Computed values

crystal, system, functional, remark, thermochemical threshold energy at 0 K [eV]
gas-phase dissociative electron attachment e⁻ + Hf(MeCp)(NMe2)2 → Hf(NMe2)2 + MeCp⁻, -, r2SCAN-D4//ωB97X-D3(BJ), not checked against measurements, 2.80
Cl⁺ fragment ion production via e⁻ + CoOCl₂ → CoOCl + Cl⁺ + 2e⁻ in the gas phase, -, CCSD(T)//ωB97X-D3(BJ), not checked against measurements; some of this molecule's thresholds have a large triples correction, 14.76
gas-phase ion-pair formation e⁻ + TiCp2Cl2 → TiCpCl2⁺ + Cp⁻ + e⁻, -, PBE0-D3(BJ)//ωB97X-D3(BJ), not checked against measurements, 8.24
gas-phase DEA reaction CH₂I + e⁻ → CHI + H⁻, -, PBE0-D3(BJ)//ωB97X-D3(BJ), not checked against measurements; a ground state's spin is unsure, 3.97
the gas-phase ion-pair formation e⁻ + CBr3I → CBr3⁺ + I⁻ + e⁻, -, r2SCAN-D4//ωB97X-D3(BJ), not checked against measurements, 6.22
gas-phase dissociative electron attachment e⁻ + Te(NMe2)2 → Te(NMe2) + NMe2⁻, -, r2SCAN-D4//ωB97X-D3(BJ), not checked against measurements, 1.07
the gas-phase dissociative ionization e⁻ + VOCl → VO + Cl⁺ + 2 e⁻, -, r2SCAN-D4//ωB97X-D3(BJ), not checked against measurements, 17.30
the gas-phase ion-pair formation e⁻ + RuHCl → RuCl⁺ + H⁻ + e⁻, -, ωB97M-V//ωB97X-D3(BJ), not checked against measurements; a ground state's spin is unsure, 9.79
gas-phase electron-impact dissociative ionization e + ZnF(OH) → Zn(OH)⁺ + F + 2e, -, PBE0-D3(BJ)//ωB97X-D3(BJ), not checked against measurements, 13.81
gas-phase ion-pair formation e⁻ + SnCl4(thf) → SnCl3(thf)⁺ + Cl⁻ + e⁻, thf: tetrahydrofuran, r2SCAN-D4//ωB97X-D3(BJ), not checked against measurements, 6.64
gas-phase dissociative ionization e⁻ + MgCp → Mg⁺ + Cp + 2 e⁻, -, B2GP-PLYP-D3(BJ)//ωB97X-D3(BJ), not checked against measurements, 9.54
CH₂NH₂⁻ + CH₂NH₂ channel of DEA to gaseous H₂NCH₂CH₂NH₂, parent molecule: ethylenediamine, B2GP-PLYP-D3(BJ)//ωB97X-D3(BJ), not checked against measurements, 3.71